[rev-vdW-DF2] substitutional Ag at the Si site 0.4 Å below the Sc-terminated ScSi(010) surface, lattice parameters c < a < b: vertical position of Ag above the clean surface's outermost atoms = -0.19 Å, displacement Δr of Ag from its nominal lattice site = 0.20 Å, d_min(Ag–Si) = 2.59 Å, d_min(Ag–Sc) = 2.76 Å, Bader charge on Ag = -1.37 e, maximum relaxation distance of any host atom = 0.07 Å